compound & symmetry & functional & imaginary part of the interband dielectric function at 3 eV & imaginary part of the interband dielectric function at 5 eV \\
\hline
Mg$_{3}$Ir$_{2}$Ga & Fd$\bar{3}$m & r2SCAN meta-GGA & 15 & 7.7 \\